Relaxed structures from a DFT study of a free-standing (201) film of 3 cation layers cut from antipolar orthorhombic (Pbca) HfO2; indexed on a 10.0 × 5.2 × 5.0 Å cell, bare

They can include metastable forms, forms that only their symmetry keeps from distorting, and reference structures, such as a clean host or a free molecule. Many lattices were held, and may come from another functional. Learned potentials proposed many of the starting structures, and made any amorphous part.

A film (12 Hf and 24 O atoms), relaxed in r2SCAN+rVV10:
36
Lattice="5.2154 0 0 0 14.1844 0 0 0 19.3" pbc="T T F"
O 2.5 5.271 7.023
O 2.516 12.509 6.978
O 3.868 9.014 7.41
O 3.698 1.946 7.634
Hf 2.572 0.137 7.819
O 1.437 8.86 7.839
Hf 2.69 10.635 7.814
O 1.207 1.727 7.935
Hf 2.463 3.549 7.931
Hf 2.828 7.186 7.95
O 4.748 6.695 8.339
O 4.48 11.186 8.556
Hf 5.091 9.107 9.155
O 3.94 3.975 9.314
O 1.49 13.573 9.3
O 3.958 0.025 9.353
Hf 4.964 1.982 9.484
O 2.157 6.03 9.51
O 1.182 3.72 9.586
O 1.769 10.785 9.649
O 3.271 8.281 9.789
Hf 0.139 5.721 9.955
Hf 0.001 12.323 10.185
O 0.573 7.724 10.576
O 4.601 10.431 10.873
Hf 2.45 0.101 10.963
O 0.761 1.199 10.987
O 3.308 2.114 11.002
Hf 2.679 4.157 10.992
Hf 2.397 7.352 11.323
O 3.897 5.724 11.413
Hf 2.709 10.841 11.447
O 3.772 12.755 11.512
O 1.374 12.499 11.679
O 1.358 5.4 11.79
O 2.432 9.097 12.322
